First-principles data

H4KNa3S4 [P1, triclinic]; GGA-PBEsol; D_calc 1.413 g/cm^3; average nearest-neighbor distance ⟨dNN⟩ 1.858 angstrom; a 4.313 angstrom; b-axis lattice constant 7.617 angstrom; c lattice constant 8.601 angstrom; avg. distance from K to its 8 NNs 3.283 angstrom
B2 IrAl [Pm-3m], Sb substituting for Ir, 1 in 16; r2SCAN meta-GGA; a 3.021 angstrom; ⟨d⟩ from the doped site to its 8 NNs 2.728 angstrom; relative change in volume per atom 2.809 %
S4Te2VZr2 [Cm, monoclinic]; r2SCAN+D3(BJ); mean interlayer spacing ⟨d⟩ 6.588 angstrom
AsS2Sn6Te3 [C2/m, monoclinic], (010) facet, thickness t = 6.4 Å; GGA-PBEsol; surface formation energy 0.4 J m-2
Pt5AgSi (platinum silver silicide) [P4/mmm, tetragonal], neutral platinum vacancy (11-fold site), periodic cell with 28 atoms; HSE06 hybrid DFT; density of states within about 0.4 eV of the Fermi energy 0.518 states/eV per atom
intermetallic AgRh5Co6Al4 [Cm, monoclinic]; PET-OMat-S (machine-learned potential); bulk modulus K 172 GPa
α-FSY [P4/nmm, tetragonal], (100) facet, thickness t = 9.3 Å; GGA-PBEsol; conduction band minimum below the vacuum level 3.6 eV
SrAgZnSi2 [I-4m2], (100) surface, 8.5 Å film; OFR2; workfunction 3.6 eV